{"compound": "β-Si3N4(0001) with F and NH coverages of 6.0 and 6.0 nm⁻², respectively", "system": "ligand transfer F* + Al(CH3)3 → CH3* + AlF(CH3)2, which hands CH3 to a top Si atom (originally bonded to 3 N and 1 F), 1.50 nm² surface cell", "method": "r²SCAN+rVV10", "length of the newly formed C-Si bond in the product [Å]": 1.86}
{"compound": "Si(100)-2×1:H, with a single H on every dimer atom", "system": "reaction pyridine → C5H5N* (in which the surface's Si-Si bond parts), 1.18 nm² supercell", "method": "r²SCAN+rVV10", "length of the new C-Si bond in the product [Å]": 1.99, "length of the new N-Si bond in the product [Å]": 1.76}
{"compound": "amorphous SiO2 with 4.1 OH per nm²", "system": "reaction AlMe2(OiPr) → AlC4H10O* + CH3* (AlMe2(OiPr) = isopropoxodimethylaluminium), 1.45 nm² cell", "method": "r²SCAN+rVV10", "remark": "one patch of a glass that a learned potential made; the slab has a lower form", "length of the new C-Si bond in the product [Å]": 1.83}